1. Cs2PaUO6 [Fm-3m]: r2SCAN meta-GGA J$_s$ 0.068 T